r2SCAN gives the (11-20) surface of Mg2ZrTa2O9 (R-3c) a surface energy of 1.3 J/m^2. r2SCAN gives an ordered TlAgHg0.5Zn1.5As2Se6(011) slab (C2) (remark: may be polar) a surface energy of 0.4 J/m^2. r2SCAN+rVV10 gives a La3Ag(111) slab (Pm-3m) (remark: perhaps lowered by a distortion) a surface energy of 0.9 J/m^2. r2SCAN+rVV10 gives an Y2NbC2(0001) slab (P-3m1) a surface energy of 1.1 J/m^2.